Computed values

At the PBEsol level, Ti3CuZn2 (P4/mmm) shows a wavenumber of the lowest-lying optical phonon at the Brillouin zone centre (negative if imaginary) of 107.2 1/cm.